DFT results

compound  symmetry  system  theory  remark  result
Cr(C2H8N2)2(H2O)2³⁺ (aq)  -  octahedral, quartet, ligand bound by 4 amine N; ligand, in any protonation state: ethylenediamine  B3LYP-D4/C-PCM with no outer waters  -  highest harmonic vibrational frequency 3795 1/cm
amorphous In-Zn-O with In:Zn = 1:3  -  In atom (neighbours O at 2.14, 2.16, 2.19, 2.26, 2.32 and 2.37 Å; nearest metal Zn at 3.03 Å; 2.49 Å from the defect) at interstitial H (charge +1; as a hydroxyl; nearest metals Zn at 2.3 Å, In at 2.5 Å, In at 2.5 Å, In at 2.7 Å and In at 2.8 Å)  LAK on r2SCAN geometries  such values missed their lab check, which had only other elements; a learned potential made the glass  ¹¹⁵In nuclear quadrupole coupling constant (C_Q) 35 MHz; electric field gradient asymmetry parameter 0.32
amorphous Ga-Zn-O with Ga:Zn = 2:1  -  Ga atom (bonded to 5 O; 3.61 Å from the defect) at an O vacancy (charge 0; the missing O was bonded to 3 Ga; nearest metals Ga at 1.4 Å, Ga at 1.5 Å, Ga at 2.8 Å, Ga at 3.4 Å and Ga at 3.6 Å)  HSE06 on r2SCAN geometries  such values missed their lab check; a learned potential made the glass; includes a lasting rearrangement of the glass  ⁷¹Ga quadrupole coupling constant (C_Q) -16.0 MHz
Me-amd_ads → CH3NC(CH3)NCH2_ads + H_ads on Cu(111)  -  Me-amd: N,N'-dimethylacetamidinate  r2SCAN+rVV10//rev-vdW-DF2  not checked against measurements  surface reaction energy ΔE, each adsorbate in its own cell 0.46 eV
β-Si3N4(0001) with 6.0 NH2 and 6.0 NH per nm²  -  C atom (in a molecule with no bond to the surface; bonded to 4 C) of intact adsorbed tBuCOOH, coverage 0.67 per nm²  PBEsol ΔSCF on r2SCAN+rVV10 geometries  its lab check passed, but had no case like this  C 1s core ionization energy (relative to the vacuum level of the surface with no adsorbate, calibrated using one experimental peak) 289.64 eV
gaseous WCl4(OiPr)2⁺  -  doublet, cation of: tetrachlorodiisopropoxotungsten  ωB97X-D3(BJ)  the ion is at best metastable  zero-point energy E_ZP 5.564 eV
cleavage of RuF5* into RuF4* + F* on a RuAl(100) slab terminated by Al and pre-covered by 5.6 CH3 per nm²  -  1.07 nm² cell  harmonic transition-state theory on RPBE//rev-vdW-DF2  the layer rearranges into a higher form than its reference, and a lower one may exist; any barrier to entering the layer is left out  log₁₀ of the reaction probability per gas-surface collision at 300 °C, without blocking by the layer 0.0
aqueous reaction of water with the AlAs model cluster Al(OH)2(H2O)-AsH2 that breaks the Al–As bond  -  3 further explicit waters, in pure water, hydrolysis  ωB97M-V/SMD//B3LYP-D4  this method missed its lab check; includes the metal's uptake of water; the metal may hold too few waters  ΔG_RC relative to isolated reactants (T = 25 °C) -11.6 kJ mol⁻¹; ΔG(TS1) relative to the separated reactants, Al-As bond breaking, 25 °C 25.1 kJ mol⁻¹; Gibbs energy of the intermediate with respect to the separated reactants at 25 °C, broken-bond species with no new non-water group on the metal 5.7 kJ mol⁻¹; G_rel of the product complex (25 °C, reference: infinitely separated reactants) -80.7 kJ mol⁻¹
NiAl  Pm-3m  kink in the step along [1-11] on the (110) surface, unreconstructed, from the vicinal (6 5 -2) surface with kinks 8.3 Å apart and terraces 7.7 Å wide, the sort of kink that has 0.5 more Al atoms than the crystal and its terraces would have, for the Ni atom with 8 neighbours within 2.98 Å  DFT (PBEsol)  -  displacement u_⊥ from the bulk lattice site (normal to the vicinal plane, positive outwards) -0.23 angstrom; average change from bulk in the lengths of bonds to neighboring atoms -3.5 %; centre of the occupied d band (ε_d − E_F) -1.79 eV
gas-phase insertion pathway from SiF4 + SiHCl to SiHClFSiF3  -  -  PW6B95-D3(BJ)//ωB97X-D3(BJ)  -  heat of reaction ΔH at 298 K -156.7 kJ mol⁻¹
rupture of the Si–N linkage of Si(NH2)(OH)2-NH2, a molecular model of silicon nitride, by F⁻ together with NH4⁺ in aqueous medium  -  3 further explicit waters, etchant at 1 mol/L, its parts already together, associative path  ωB97M-V/SMD//B3LYP-D4  this method missed its lab check; ωB97M-V's Si-N barriers are far below those from measured etch rates  in vacuo electronic energy contribution to the free energy of activation at 25 °C -44.5 kJ mol⁻¹; continuum solvation correction ΔΔG_solv to the free-energy barrier at 25 °C 17.4 kJ mol⁻¹; ΔZPE‡ at 25 °C 13.9 kJ mol⁻¹; thermal enthalpy contribution to ΔG‡ at 25 °C -2.8 kJ mol⁻¹; −TΔ‡S (25 °C) 56.8 kJ mol⁻¹
amorphous InGaZnO4 (cooled at 3 K/ps)  -  O atom (bonded to 1 Ga and 3 Zn at 1.82 to 2.11 Å), defect-free, quenched sample 6  r2SCAN with semicore states  such values missed their lab check; a learned potential made the glass; the sign means little, as η is near 1  ¹⁷O C_Q -2.43 MHz
α-aluminum(III) oxide  R-3c  Zr on the Al site next to La on the Al site, charge -1, spin 1, about C1 symmetry  DD-PBE0 on HSE06 geometries  -  sum of Al atomic spin populations 0.06 electrons; sum of La atomic spin populations 0.28 electrons; sum of O atomic spin populations 0.53 electrons; sum of Zr atomic spin populations 1.13 electrons
amorphous In-Ga oxide (In:Ga = 1:1)  -  O atom (bonded to 3 In and 1 Ga; 3.21 Å from the defect) at an O vacancy holding one H (charge +1; as H on metal; the missing O was bonded to 3 Ga; nearest metals Ga at 1.7 Å, Ga at 2.0 Å, Ga at 2.3 Å, Ga at 3.3 Å and In at 3.5 Å)  r2SCAN meta-GGA  such values missed their lab check; a learned potential made the glass  ¹⁷O C_Q -2.05 MHz; electric field gradient asymmetry parameter 0.79
atomic H adsorbed on Si-terminated tetragonal WSi2(112) precovered with 4.0 N(CH3)2 per nm²  -  1.24 nm² cell  optB88-vdW//rev-vdW-DF2  the same calculation in rev-vdW-DF2 missed its lab check on clean surfaces  ΔE_f (vs. H2(g)) -0.49 eV; change in E_ads with respect to the pristine surface (positive = less strongly bound) 0.09 eV
GaN (wurtzite), Be content 25% and Sn content 25% of cation sites  -  stress-free, one quasi-random Ga24Be12Sn12N48 cell, uniform polarization reversal through the layered hexagonal structure  r2SCAN+rVV10  -  cell volume per cation at the saddle point 22.63 Å³; (c/a)_TS 1.494; theoretical band gap E_g (at the transition state) 0.55 eV
the gas-phase reaction CH3C(CH3)NCHCH2 → CH3C(CH2)NCHCH2 + H  -  -  optB88-vdW//PBE0-D3(BJ)  not checked against measurements  ΔH_rxn at 298 K 342.1 kJ mol⁻¹
zinc-blende ZnSe  F-43m  interstitial Se, net spin 1 μB at charge +1 and 0 μB at charge 0  HSE06 hybrid DFT  from an extrapolated curve; such barriers missed their lab check, and real ones can be far lower  classical hole capture barrier at charge 0 from the configuration coordinate diagram 0.01 eV
zinc-blende GaAs  F-43m  Sn on Ga's site next to interstitial H, charge +1, spin 1/2, about C3v symmetry, nucleus: Ga with 4 As at 2.45 to 2.47 Å, 4.09 Å from the atom with the most spin, mean of 3 alike  HSE06 hybrid DFT  this charge is never the stable one; the isotropic part lacks core polarization  A_iso(⁶⁹Ga) 23.0 MHz; Ga-69 dipolar hyperfine constant A_dip (A∥ = A_iso + 2A_dip) 5.70 MHz
amorphous In-Zn-O with In:Zn = 2:1  -  Zn atom (neighbours O at 1.92, 1.94, 2.00 and 2.07 Å; nearest metal Zn at 2.95 Å), defect-free, quenched sample 3  LAK ΔSCF on r2SCAN geometries  not checked against measurements; a learned potential made the glass  zinc 2p core-level binding energy minus its mean value in the film without defects 0.13 eV
hexagonal GaN (P63mc) with Sn substituting for 2.78% of the N atoms (1.2×10²¹ cm⁻³)  -  periodic array of neutral dopants, at the undoped r2SCAN lattice, no spin-orbit coupling  r2SCAN meta-GGA  not checked against measurements  theoretical mean energy of the lowest minority-spin Sn p level in the gap (above the valence band edge) 1.38 eV; theoretical bottom of the lowest minority-spin Sn p level in the gap (above the valence band edge) 1.27 eV; theoretical top of the lowest minority-spin Sn p level in the gap (above the valence band edge) 1.52 eV; filling of the lowest minority-spin Sn p level in the gap 100 %; share on Sn of the lowest minority-spin Sn p level in the gap 34 %
reaction SiBr* + H* → HBr* + Si* on Mo/Si-terminated tetragonal MoSi2(110)  -  -  rev-vdW-DF2  not checked against measurements  surface reaction energy ΔE, each adsorbate in its own cell 0.82 eV
amorphous In-Zn-O with In:Zn = 1:1  -  Zn atom (bonded to 4 O; 3.61 Å from the defect) at interstitial H (charge -1; as H on metal; nearest metals Zn at 1.6 Å, Zn at 1.6 Å, In at 2.9 Å, In at 2.9 Å and In at 3.2 Å)  LAK on r2SCAN geometries  such values missed their lab check; a learned potential made the glass; usually not the lowest form at this charge; includes a lasting rearrangement of the glass; the sign means little, as η is near 1  ⁶⁷Zn C_Q -22.5 MHz
free-standing rs-MgO(100) (bulk space group Fm-3m, thickness of 7 cation layers)  -  3×3 cell, bare, doped with 1 Sr for Mg per 79 Å² cell, dopants in the middle layers  r2SCAN+rVV10  not checked against measurements  average ECN of Sr 6.0; mean distance from Sr to its bonded neighbours 2.285 angstrom; average Bader charge of Sr 1.44 e; average change in bond vectors far from the dopants 0.01 angstrom